First-principles data

Task: estimate the r2SCAN with HSE06 band edges result for O on N's site in Y2ScN3 (space group P-3m1) (site 1b at 0 0 0.5, in the growth that favours it most) (remark: further charges may be stable; Its formation energy is below zero at every Fermi level, so either the crystal takes up this defect in bulk, or a competing phase that would limit it isn't listed).
Answer: defect formation energy at mid-gap -1.09 eV

Q: What does r2SCAN+rVV10 with HSE06 band edges give for Mn on Ga's site in Ga4AlSb5 (space group R3m) (site 3a at 0 0 0.2, in the growth that favours it most)?
A: The defect formation energy at mid-gap is 0.65 eV.

Task: estimate the r2SCAN+rVV10 with HSE06 band edges result for a La-on-Ba substitution (La_Ba) in GaBa₂GeN (space group P2₁/m) (site 2e at 0.2 0.25 0.96, in the growth that favours it most) (remark: further charges may be stable).
Answer: defect formation energy at mid-gap 0.09 eV

Task: estimate the r2SCAN with HSE06 band edges result for a Tb-on-Nb substitution (Tb_Nb) in baddeleyite-type NbON (space group P2₁/c) (in equilibrium with the phases into which the crystal would decompose).
Answer: defect formation energy at mid-gap 5.15 eV

Task: estimate the r2SCAN with HSE06 band edges result for a F-on-O substitution (F_O) in Nb₃KO₈ (space group Cmcm) (site 8f at 0 0.43 0.56, in the growth that favours it most) (remark: further charges may be stable).
Answer: defect formation energy at mid-gap -1.14 eV

Task: estimate the r2SCAN+rVV10 with HSE06 band edges result for a Te vacancy (V_Te) in As₂TeSe₂ (space group C2/m) (in the growth that favours it most) (remark: further charges may be stable; From another starting structure this defect rearranged the whole cell, so a lower form exists, its energies are upper limits, and its levels may be wrong. But that is only a suspicion, since that run was in the first supercell, whose crystal had moved, and may have been on another site).
Answer: defect formation energy at mid-gap 1.35 eV

Task: estimate the r2SCAN with HSE06 band edges result for a F-on-O substitution (F_O) in NbInO₄ (space group P2/c) (site 4g at 0.24 0.12 0.6, in the growth that favours it most) (remark: further charges may be stable).
Answer: defect formation energy at mid-gap -0.90 eV

Task: estimate the r2SCAN+rVV10 with HSE06 band edges result for a Mn-on-Al substitution (Mn_Al) in Al₂K₃As₃ (space group P2₁/m) (in the growth that favours it most).
Answer: defect formation energy at mid-gap 0.18 eV

Task: estimate the r2SCAN with HSE06 band edges result for the Al self-interstitial (Alᵢ) in Al₄SiO₈ (space group C2/m) (in the growth that favours it most).
Answer: defect formation energy at mid-gap 2.72 eV

Q: What does r2SCAN with HSE06 band edges give for La on Ba's site in Ba2AlNbO6 (space group Fm-3m) (in the growth that favours it most) (remark: further charges may be stable)?
A: The defect formation energy at mid-gap is -1.03 eV.

Task: estimate the r2SCAN with HSE06 band edges result for an O-on-N substitution (O_N) in Al₂BeSiN₄ (space group I4̄2m) (in the growth that favours it most).
Answer: defect formation energy at mid-gap -0.19 eV

Task: estimate the r2SCAN with HSE06 band edges result for a Nb-on-Hf substitution (Nb_Hf) in SnHf₃O₈ (space group P2) (site 1a at 0 0 0, in the growth that favours it most) (remark: further charges may be stable).
Answer: defect formation energy at mid-gap -0.65 eV